Crystal & Symmetry & System & Method & Remark & Total spin magnetic moment of the cell [μB] & Largest local spin magnetic moment μ$_{spin}$ [μB] \\
\hline
triclinic Al$_2$Fe$_3$Si$_3$ & P$\bar{1}$ & Sb on the Al site (SbAl) (15-fold site), on 1 of 8 sublattice sites & r2SCAN meta-GGA & doubtful & 2 & 1.026 \\